DFT results

Task: estimate the r²SCAN result for KAuTe (#51).
Answer: calculated least direct gap 1.74 eV